[DFT-r2SCAN] BrCsFeI₂ (space group C2/m) (remark: doubtful): directionally averaged hole effective mass (harmonic mean) = 4.460 m₀
[EV93] GaIn₃N₆Sc₂ (space group C2/m) (remark: doubtful): directionally averaged hole effective mass (harmonic mean) = 0.495 m₀
[DFT-r2SCAN] Ag2CrGaF8 (space group Cmmm) (remark: doubtful): directionally averaged hole effective mass (harmonic mean) = 3.632 m₀
[DFT (LDA)] CsInP₂Zn (space group C2/m): directionally averaged hole effective mass (harmonic mean) = 0.672 m₀
[WC] zinc blende CdSe: directionally averaged hole effective mass (harmonic mean) = 0.107 m₀ [lab value: CdSe (P63mc): hole mass = 0.6 m_e]
[DFT-PBEsol] BeIn2SiN4 (space group I-42m): directionally averaged hole effective mass (harmonic mean) = 0.388 m₀
[HSEsol] GdIS (space group Pmmn): directionally averaged hole effective mass (harmonic mean) = 0.848 m₀, max. atomic spin moment ms = 7.018 Bohr magnetons
[DFT-r2SCAN] Mg3CdHgSeTe4 (space group P1): directionally averaged hole effective mass (harmonic mean) = 0.408 m₀, GH = 14.46 GPa, E_VRH = 38.80 GPa, formation energy referenced to the I-4 phases of Cd₄HgSeTe₄ and Mg₄HgSeTe₄ = 0.540 meV atom⁻¹, Poisson's ratio (Voigt–Reuss–Hill average) = 0.342, polycrystalline P-wave velocity = 3.487 km s⁻¹
[DFT-PBEsol] Ga6P5Sb (space group Cm): directionally averaged hole effective mass (harmonic mean) = 0.185 m₀
[PBEsol+D3] GaS₂ (space group P-1), freestanding sheet, 3L: directionally averaged hole effective mass (harmonic mean) = 2.298 m₀
[DFT (LDA)] Al₂BBiO₆ (space group C2) (remark: doubtful): directionally averaged hole effective mass (harmonic mean) = 2.472 m₀
[DFT-r2SCAN] ZrSn2PtSe8 (space group C2): directionally averaged hole effective mass (harmonic mean) = 0.449 m₀
[optB88-vdW] ordered ReS₀.₅Se₁.₅ (space group P-1): directionally averaged hole effective mass (harmonic mean) = 1.206 m₀
[DFT-PBEsol] AuCuRb₂Te₂ (space group C2/m): directionally averaged hole effective mass (harmonic mean) = 0.325 m₀, GH = 4.13 GPa, E_VRH = 11.24 GPa, Poisson's ratio (Voigt–Reuss–Hill average) = 0.362, polycrystalline P-wave velocity = 1.949 km s⁻¹
[DFT-PBEsol] HfFe4Ge6 (space group I-42m) (remark: doubtful): directionally averaged hole effective mass (harmonic mean) = 1.531 m₀
[r2SCAN+SOC] Rb4HfTe4 (space group I-42m) (remark: doubtful): directionally averaged hole effective mass (harmonic mean) = 2.151 m₀
[DFT-HSE06] LaCrCl2F4 (space group I4/mmm) (remark: doubtful): directionally averaged hole effective mass (harmonic mean) = 3.058 m₀
[AM05] AlIn₄P₃Sb₂ (space group I-4m2): directionally averaged hole effective mass (harmonic mean) = 0.087 m₀
[rSCAN] Cd₂Mg₂S₃Se (space group Amm2): directionally averaged hole effective mass (harmonic mean) = 0.518 m₀
[rev-vdW-DF2] SrAgTaS4 (space group P21/m): directionally averaged hole effective mass (harmonic mean) = 1.366 m₀
[HSE06+D3] AtHfN (space group Pmmn), freestanding sheet, 1-layer (remark: doubtful): directionally averaged hole effective mass (harmonic mean) = 0.240 m₀
[MGGAC] F₆PbSr₂ (space group Immm): directionally averaged hole effective mass (harmonic mean) = 3.061 m₀
[r2SCAN+rVV10] AuMnO₃ (space group P2₁/m) (remark: not the ground state): directionally averaged hole effective mass (harmonic mean) = 2.132 m₀, max. atomic spin moment ms = 3.385 Bohr magnetons
[rev-vdW-DF2] F₂O₆P₂Te (space group P-3) (remark: doubtful: two programs disagree under rev-vdW-DF2): directionally averaged hole effective mass (harmonic mean) = 3.141 m₀